Simulation summary

| crystal | symmetry | theory | V/N [Å3/atom] |
|---|---|---|---|
| GdSeF | P4/nmm | r²SCAN | 18.3 |